First-principles data

Pb2CdS2Se in C2/m was studied in HSE06 hybrid DFT, where its heat of formation equals -0.58 eV/atom.

Within MACE-MPA-0 (machine-learned potential), Pb2ScBiSn2O9 in Cmmm is found to have a heat of formation of -1.78 eV/atom.

Within DFT (PBEsol), Li2SnGeS4 in Cm (-0.5% biaxial strain parallel to (100)) is found to have a calculated band gap of 1.73 eV.

Within PET-OMat-S (machine-learned potential), In4B3N6P in R3m is found to have a lowest zone-center optical phonon frequency (negative if imaginary) of -216.9 1/cm.

Pb3CdSnTe5 in R-3m (R3m order with 14% unlike pairs) was studied in DFT-LDA (remark: doubtful: it includes the strain energy of another functional's geometry), where its ΔE relative to the R3m ordered structure (29% unlike pairs) equals 1.613 meV atom⁻¹.

Within MVS, Fe3CoN4 in P-43m is found to have a reflectance at 589 nm of 68.42 %, a real refractive index (589 nm) of 2.633, an imaginary part of the refractive index at 589 nm of 4.489, a real refractive index (193 nm) of 1.229 and an imaginary part of the refractive index at 193 nm of 1.684.

MnRuBr6 in C2/m (under biaxial strain of -2.4% in the (010) plane, other dimensions fixed) was studied in PBEsol+DMFT, where its max. long-lived d moment (PM state) equals 4.773 μ_B and its largest instantaneous d-shell moment m_inst equals 4.796 μ_B.

Fe5Ga4Si in P4/mmm was studied in BEEF-vdW, where its density of states N(E) averaged over approximately E_F ± 0.2 eV equals 1.014 states/eV per atom, its spin polarisation in the vicinity of the Fermi level equals -58.97 % and its maximum local spin moment equals 0.766 μ_B.